{"compound": "clean Ru(0001)", "system": "surface Ru atom (bonded to 9 Ru, and to Si and I of the adsorbate; 0.1 Å above the adsorbate-free surface's top heavy atom) beside reacted SiH2I2 (split into Si (on Ru), 2 × H (on Ru) and 2 × I (on Ru)), coverage 0.99 per nm²", "method": "RPBE ΔSCF on r2SCAN+rVV10 geometries", "remark": "its lab check passed, but had no case like this; other products may be lower", "Ru 3d5/2 core-electron binding energy (CEBE) from EF on a scale anchored to one measured line [eV]": 279.71, "Ru 3d5/2 BE shift from the substrate signal [eV]": -0.29}
{"compound": "bare RuAl(110)", "system": "surface Ru atom (bonded to 6 Al and 4 Ru, and to Cl of the adsorbate; 0.1 Å above the adsorbate-free surface's top heavy atom; one of 3 alike) beside intact adsorbed MoOCl4, coverage 1.00 per nm²", "method": "PBEsol ΔSCF on r2SCAN+rVV10 geometries", "remark": "its lab check passed, but had no case like this; its calibration, in a metal, may not carry over; at best metastable, as a reacted form is lower", "Ru 3d5/2 core-electron binding energy (CEBE) from EF on a scale anchored to one measured line [eV]": 278.75}